{"formula": "H(ads) on Mo(321) with an existing NH coverage of 12.6 nm⁻²", "case": "1.11 nm² cell", "xc": "rev-vdW-DF2", "q_Bader(ads) [e]": -0.39, "ΔΦ (after minus before adsorption) [eV]": -0.03, "highest unscaled harmonic adsorbate frequency ω_max [1/cm]": 1335}